We ran DFT (PBEsol) on the V_Ag⁰ defect in Li₂AgIn (F4̄3m, #216) (relative to the pure elements, supercell of 32 atoms) and found that its formation energy is 1.24 eV. When a (110)-oriented surface of RuFe (Pm3̄m, #221) (4.2 Å slab) is calculated with DFT (PBE), the work function is 4.75 eV.